r²SCAN run on Si2AsP (Amm2, No. 38) finished: heat of formation = 0.09 eV per atom